First-principles data

ordered Si0.25Ge0.75C (P-43m) was studied in PBE0 (remark: doubtful: it includes the strain energy of another functional's geometry), where its SiC–GeC mixing energy (F-43m endmembers as reference) equals 5.818 meV per atom. ordered Si0.75Ge0.25C (P-43m) was studied in PET-OMAD-S (machine-learned potential), where its SiC–GeC mixing energy (F-43m endmembers as reference) equals 11.17 meV per atom.